DFT results

When NiGa₂GeO₆ [C2/c] (absolute temperature 300 K) is calculated with r2SCAN+U, the lattice heat conductivity is 21 W/m·K, the phonon thermal conductivity of the isotopically pure crystal is 22 W/m·K, the phonon thermal conductivity for a grain size of 100 nm is 9.2 W/m·K, the thermal diffusivity of the lattice is 7.3 mm²/s, the isochoric heat capacity Cv is 2.90 MJ/(m³ K) and the specific-heat-weighted anharmonic phonon linewidth in percent of frequency is 0.92. When the lanthanum magnesium nickel oxide La₂MgNiO₆ [R-3] is calculated with r2SCAN+U, the formation energy is -2.8 eV atom⁻¹. When Nb2NiSe2S4 [C2/m] is calculated with r2SCAN with spin–orbit coupling (remark: The undoped crystal's own electrons and holes change the coefficient by 10 μV/K or more up to 10²¹ per cm³ at 300 K, up to 10²¹ at 600 K and up to 10²¹ at 900 K, and the second set's often at heavier doping and lower temperature too. Those values, of which some even have their sign reversed, hang on the overlap, and on giving electrons and holes the same relaxation time. r2SCAN can close a real gap. HSE06 gives these bands no gap), the σ3/τ (undoped, 300 K) is 1.7 ×10¹⁸ per Ω m s, the σ3/τ (undoped, 600 K) is 1.8 ×10¹⁸ per Ω m s and the σ3/τ (undoped, 900 K) is 2.0 ×10¹⁸ per Ω m s. We ran HSE06 with spin–orbit coupling on Ba₅BiSbO₂ [P4/mmm] and found that its intrinsic conductivity per unit relaxation time (σ/τ) at T = 300 K is 3.2e-05 ×10¹⁸ per Ω m s, its intrinsic conductivity per unit relaxation time (σ/τ) at T = 600 K is 0.015 ×10¹⁸ per Ω m s and its intrinsic conductivity per unit relaxation time (σ/τ) at T = 900 K is 0.15 ×10¹⁸ per Ω m s. We ran r2SCAN meta-GGA on Be2Ge2As3P [C2] (remark: without LO-TO splitting) and found that its highest optical phonon frequency at Γ is 569 cm-1. When Cs₂Cd(SeO₃)₂ [R-3m] is calculated with r2SCAN meta-GGA, the optical dielectric constant is 3.15, the lattice contribution to the permittivity ε_latt is 4.57, the refractive index (RI) is 1.77, the birefringence δ is 0.138, the optical reflectivity at photon energies below Eg is 0.078 and the electronic polarizability is 20.6 Å³ per formula unit. When Mg₂TeSe [P3m1] (absolute temperature 300 K) is calculated with r2SCAN+rVV10, the lattice heat conductivity is 12 W/m·K, the phonon thermal conductivity of the isotopically pure crystal is 12 W/m·K, the phonon thermal conductivity for a grain size of 100 nm is 6.0 W/m·K, the thermal diffusivity of the lattice is 8.9 mm²/s, the isochoric heat capacity Cv is 1.30 MJ/(m³ K) and the specific-heat-weighted anharmonic phonon linewidth in percent of frequency is 0.90. When the calcium tin selenide Ca₂SnSe₃ [P-3m1] is calculated with r2SCAN+rVV10 (remark: without LO-TO splitting), the highest optical phonon frequency at Γ is 253 cm-1. We ran r2SCAN+rVV10 on the silver mercury aluminum telluride AgHg₂AlTe₄ [I-42m] and found that its averaged Ag self-IFC is 51 N/m, its averaged Hg self-IFC is 63 N/m, its averaged Al self-IFC is 130 N/m and its averaged Te self-IFC is 111 N/m. When Sb2O2(SO4) [P21212] is calculated with r2SCAN+rVV10, the mean atomic volume is 15 Å3/atom. When the indium gallium nitride InGa₂N₃ [Cc] is calculated with r2SCAN meta-GGA (remark: signs depend on the cell's orientation), the piezoelectric constant d31 is 1.1 pC/N, the piezoelectric constant d32 is 1.0 pC/N, the piezoelectric constant d33 is -2.3 pC/N and the piezoelectric constant d35 is -0.4 pC/N. We ran r2SCAN meta-GGA on MgSnTeO₆ [P-31c] (absolute temperature 300 K) and found that its single-grain lattice thermal conductivity κl (a axis, 100 nm grain) is 10 W/m·K, its intragranular κ_lat along the b axis (grain size 100 nm) is 10 W/m·K and its κL along c in a single 100 nm grain is 13 W/m·K. When ScAsO3 [R3m] is calculated with r2SCAN meta-GGA, the largest linear electro-optic coefficient is 6.08 pm/V, the maximum electro-optic figure of merit n³r is 40.8 pm/V and the largest electro-optic n³r normalised to the permittivity along the field is 5.50 pm/V. When the rhodium thallium sulfide Rh₃Tl₂S₂ [R-3m] is calculated with r2SCAN meta-GGA, the ħω_p,a is 2.9 eV and the ħω_p,c is 3.1 eV. We ran r2SCAN meta-GGA on the zinc scandium gallium oxide ZnScGaO₄ [R3m] (remark: signs depend on the cell's orientation) and found that its d22 (SHG) is -1.09 pm/V, its d33 (SHG) is -1.07 pm/V and its d31 (SHG) is -0.15 pm/V. When the magnesium titanium vanadium oxide MgTi₂VO₆ [R3] is calculated with r2SCAN+U, the vibrational contribution to the free energy at 50 K is 71 meV/atom, the vibrational contribution to the free energy at 100 K is 71 meV/atom, the vibrational contribution to the free energy at 200 K is 65 meV/atom, the vibrational contribution to the free energy at 298 K is 53 meV/atom, the vibrational contribution to the free energy at 600 K is -21 meV/atom and the vibrational contribution to the free energy at 1000 K is -173 meV/atom. When LaPN₂ [C2/c] (absolute temperature 300 K) is calculated with r2SCAN meta-GGA, the cubic-to-harmonic force ratio in percent at classical thermal displacements is 17, the four-phonon scattering as a percentage of all scattering of heat-carrying phonons is 21 and the tunnelling contribution as a percentage of thermal conductivity is 4. We ran HSE06 hybrid DFT on the Ho-Pt-Bi compound HoPtBi [F-43m] and found that its Seebeck coefficient at zero doping and T = 300 K is 43 μV/K, its Seebeck coefficient at zero doping and T = 600 K is 46 μV/K and its Seebeck coefficient at zero doping and T = 900 K is 43 μV/K. We ran r2SCAN+rVV10 on WMoTeSe3 [P-6m2] (at 600 K) and found that its 50% quantile of the κL-weighted phonon frequency distribution is 67 cm-1 and its 90% quantile of the κL-weighted phonon frequency distribution is 111 cm-1. We ran r2SCAN meta-GGA on ZnSe₂O₅ [Pbcn] (absolute temperature 600 K) and found that its median mean free path of heat-carrying phonons is 6.3 nm, its median group velocity vg of the heat carriers is 2.1 km s⁻¹ and its median relaxation time τ of the heat carriers is 2.8 ps. We ran HSE06 hybrid DFT on AlH3 [R-3c] and found that its optical dielectric constant is 4.09, its refractive index (RI) is 2.02, its birefringence δ is 0.033, its optical reflectivity at photon energies below Eg is 0.114 and its electronic polarizability is 4.04 Å³ per formula unit. When RbZn₂(BO₃)Cl₂ [R32] is calculated with HSE06 hybrid DFT, the optical dielectric constant is 2.33, the refractive index (RI) is 1.53, the birefringence δ is 0.002, the optical reflectivity at photon energies below Eg is 0.043 and the electronic polarizability is 14.3 Å³ per formula unit. We ran r2SCAN meta-GGA on Ca₂YW₂O₈(AsO₄) [I4₁/a] and found that its rms thermal displacement of Ca atoms parallel to c at 298 K is 0.087 Å, its root mean square atomic displacement (Ca, ⊥ c, 298 K) is 0.085 Å, its rms thermal displacement of Y atoms parallel to c at 298 K is 0.065 Å, its root mean square atomic displacement (Y, ⊥ c, 298 K) is 0.071 Å, its rms thermal displacement of W atoms parallel to c at 298 K is 0.079 Å and its root mean square atomic displacement (W, ⊥ c, 298 K) is 0.068 Å. We ran r2SCAN meta-GGA on the sodium strontium aluminum phosphide NaSr₂AlP₃ [C2/m] (absolute temperature 300 K) and found that its cubic-to-harmonic force ratio in percent at classical thermal displacements is 19, its four-phonon scattering as a percentage of all scattering of heat-carrying phonons is 11 and its tunnelling contribution as a percentage of thermal conductivity is 24. We ran r2SCAN meta-GGA on SrNi2P2 [I4/mmm] and found that its ħω_ph at 50% of cumulative ρ(77 K) is 13 meV. We ran r2SCAN meta-GGA on CaH₂P₄O₁₂ [P2₁/c] and found that its Fröhlich α (electrons) is 2.49, its stabilisation energy of the electron polaron is 198 meV, its polaron mass for electrons is 0.91 m0 and its average energy of the polar longitudinal-optic modes is 77 meV. We ran r2SCAN with spin–orbit coupling on CB electrons in Cu₂Al₂TeSe₃ [C2] and found that its peak relaxation-time-normalized power factor at 600 K with S at least 100 μV K⁻¹ in absolute value is 4.3 ×10¹⁰ W/(m K² s) and its peak relaxation-time-normalized power factor at 900 K with S at least 100 μV K⁻¹ in absolute value is 8.6 ×10¹⁰ W/(m K² s). When the barium tantalum oxide BaTa₂O₆ [C2/m] is calculated with r2SCAN meta-GGA (remark: without LO-TO splitting), the highest optical phonon frequency at Γ is 850 cm-1. When BaSiO3 [P212121] is calculated with r2SCAN meta-GGA, the most intense Raman peak is 594 cm-1, the Raman peak area percent (strongest line) is 21, the scattering efficiency per unit path length and solid angle of the strongest Raman peak is 28 ×10⁻⁹ per cm per sr, the Raman efficiency summed over all modes is 130 ×10⁻⁹ per cm per sr and the mean ε∞ is 2.84. When WRh3 [P63/mmc] (at 600 K) is calculated with r2SCAN meta-GGA, the median mean free path of heat-carrying phonons is 9.7 nm, the median group velocity vg of the heat carriers is 2.3 km s⁻¹ and the median relaxation time τ of the heat carriers is 4.9 ps. When BaLuCuFeO₅ [P4mm] is calculated with r2SCAN+U and HSE06, the maximum longitudinal piezoelectric stress coefficient is 2.32 C/m2, the maximum longitudinal piezoelectric strain coefficient is 28.3 pC/N, the largest shear piezoelectric modulus d is 23.5 pC/N, the abs(dh) is 20.1 pC/N, the max. longitudinal piezo voltage constant g is 125 mV m/N and the maximum piezoelectric coupling k² for the thickness mode is 24.4 %. We ran r2SCAN+rVV10 on the magnesium mercury selenide MgHgSe₂ [Pmn2₁] (absolute temperature 300 K) and found that its phonon frequency below which 50% of the heat is carried for a grain size of 100 nm is 64 cm-1 and its phonon frequency below which 90% of the heat is carried for a grain size of 100 nm is 101 cm-1.